We ran evGW0@r2SCAN on PdCdF6 (space group R-3) and found that its calculated band gap is 5.62 eV.
We ran r2SCAN+SOC on tetragonal Al2Au4BiSb2Sn3 (space group No. 121) and found that its density of states within about 0.4 eV of the Fermi level is 0.375 states/eV per atom.
When triclinic CaSb4Sr (space group No. 2) (under biaxial strain of +1% in the (001) plane) is calculated with HSE06, the volume is 31.1 Å³/atom.
We ran PBEsol0+SOC on Hg4SSeTe2 (space group I-42m) and found that its calculated smallest direct gap is 0.586 eV.
When trigonal O6PtSrTe (space group No. 149) (under biaxial strain of -1.5% in the (0001) plane) is calculated with PBEsol, the energy relative to the unstrained cell is 5.301 meV/atom and the mean in-plane stress, positive in tension is -4.027 GPa.
We ran PBEsol on WC-type niobium mononitride (sheared by +4.5% between the [11-20] and [1-100] axes) (remark: without LO-TO splitting) and found that its top optical phonon is 546 cm-1.
We ran LDA on cubic Al2ScZn (space group No. 216) and found that its density of states within about 0.2 eV of the Fermi level is 0.664 states/eV per atom.
When orthorhombic GeSi5 (space group No. 44) (at a pressure of 2 GPa) is calculated with GFN1-xTB (tight binding), the calculated band gap is 0.39 eV.
We ran LDA on CrGa (space group Cmcm) and found that its net moment is 0.29 μB/atom.
We ran HSE12s on monoclinic Ge4TaV (space group No. 12) and found that its volume is 15.1 Å³/atom.
We ran rVV10 on rhombohedral Br6CsTlZr (space group No. 146) and found that its volume is 33.6 Å³/atom.
We ran PBEsol on trigonal BeCdSSe (space group No. 156) and found that its static permittivity is 8.9.
We ran r²SCAN on ScNiAl (space group P63/mmc) and found that its density of states within about 0.2 eV of the Fermi level is 0.499 states/eV per atom, its Drude plasma energy (mean over directions) is 4.668 eV, its Drude plasma energy (in the basal plane) is 4.104 eV, its Drude plasma energy (along c) is 5.629 eV, its resistivity times mean free path, ρλ (mean over directions) is 11.88 10⁻¹⁶ Ω m² and its resistivity times mean free path, ρλ (in the basal plane) is 15.45 10⁻¹⁶ Ω m².
We ran GW (G0W0 from r2SCAN) on Na2HgSe2 (space group I4/mmm) (-0.8% biaxial strain in the (001) plane) and found that its calculated smallest direct gap is 3.122 eV.
We ran HSE06+D3(BJ) on monoclinic antimony(III) oxide (space group No. 14) (under biaxial strain of -3.6% in the (010) plane, other dimensions fixed) and found that its calculated smallest direct gap is 3.399 eV, its energy relative to the unstrained cell is 19.91 meV/atom and its mean in-plane stress, positive in tension is -5.879 GPa. As measured, unstrained Sb2O3 (orthorhombic, Pccn) has an optical gap of 3.3 eV.
When monoclinic Co4Ni2Pt3 (space group No. 12) is calculated with PBEsol, the net moment is 1.03 μB/atom.
We ran BEEF-vdW on BaCu3O4 (space group Cmmm) (+4.5% uniaxial strain along [001], other dimensions held) and found that its density of states within about 0.2 eV of the Fermi level is 0.286 states/eV per atom, its spin polarisation near the Fermi level is 9.89 %, its largest spin moment on one atom is 0.313 μB, its energy relative to the unstrained cell is 5.254 meV/atom and its uniaxial stress, positive in tension is 2.543 GPa.
When monoclinic MgPbS4SnZn (space group No. 10) (uniaxial strain ε = -1.2% along [010]) is calculated with PBEsol, the lowest optical phonon at the zone centre (negative if imaginary) is 33.78 cm⁻¹.
We ran PBEsol on tetragonal MoNiTi2 (space group No. 123) and found that its lowest optical phonon at the zone centre (negative if imaginary) is 115.8 cm⁻¹.
When tetragonal AlGa2NP2 (space group No. 119) (uniaxial strain ε = +3% along [001]) is calculated with r2SCAN+rVV10, the volume is 17.1 Å³/atom.
When RuB2 (space group Pmmn) (-1% biaxial strain in the (100) plane) is calculated with r²SCAN, the longest distance from B to its first shell of neighbours is 1.875 Å and the strain normal to the (100) plane is 0.765 %.
We ran r²SCAN on rhombohedral CMgZr2 (space group No. 166) and found that its density of states within about 0.2 eV of the Fermi level is 0.415 states/eV per atom, its mean Fermi velocity is 3.742 10⁵ m/s, its Drude plasma energy (mean over directions) is 3.114 eV, its Drude plasma energy (along c) is 2.408 eV, its resistivity times mean free path, ρλ (mean over directions) is 25.00 10⁻¹⁶ Ω m² and its resistivity times mean free path, ρλ (in the basal plane) is 20.83 10⁻¹⁶ Ω m².
When Hg3MgSe4 (space group R3m) is calculated with HSE06, the calculated smallest direct gap is 0.381 eV and the hole mass (harmonic mean over directions) is 0.110 m_e.
When cubic GaInZr6 (space group No. 200) is calculated with SevenNet-l3i5 (machine-learned potential), the volume is 21.8 Å³/atom.
When Pt2Si (space group I4/mmm) is calculated with AM05 (remark: without LO-TO splitting), the top optical phonon is 349 cm-1.
We ran HSE06 on cubic AuNb6Ta (space group No. 200) and found that its calculated band gap is 0.00 eV.
We ran HSE06 on trigonal HfMoS3Te (space group No. 156) (under biaxial strain of +0.8% in the (0001) plane) and found that its calculated band gap is 0.00 eV.
When trigonal Al3Y2Zn (space group No. 156) (constrained to the Y2ZnGa3 lattice) is calculated with r²SCAN, the density of states within about 0.2 eV of the Fermi level is 0.470 states/eV per atom, the Drude plasma energy (mean over directions) is 4.225 eV, the Drude plasma energy (in the basal plane) is 4.148 eV, the Drude plasma energy (along c) is 4.375 eV, the resistivity times mean free path, ρλ (mean over directions) is 15.61 10⁻¹⁶ Ω m² and the resistivity times mean free path, ρλ (in the basal plane) is 16.57 10⁻¹⁶ Ω m².
When triclinic Br5ClInLi2Rb (space group No. 1) is calculated with DD-r2SCANH, the calculated band gap is 5.98 eV.
When SrBi2O4 (space group C2/m) (+2% uniaxial strain along [001]) is calculated with rVV10, the energy relative to the unstrained cell is 0.633 meV/atom and the uniaxial stress, positive in tension is 0.538 GPa.
When cubic AuNi7 (space group No. 225) is calculated with LDA (VWN), the density of states within about 0.2 eV of the Fermi level is 1.768 states/eV per atom, the spin polarisation near the Fermi level is -80.20 % and the largest spin moment on one atom is 0.682 μB.
When tetragonal CsO4Rb2Re (space group No. 82) (under biaxial strain of +0.8% in the (001) plane) is calculated with OFR2, the calculated band gap is 2.09 eV.